First-principles data

Crystal & Symmetry & Theory & E_form [eV atom⁻¹] \\
\hline
SrMg₂As₂ & P3̄m1 & PET-OMAD-S (machine-learned potential) & -0.96 \\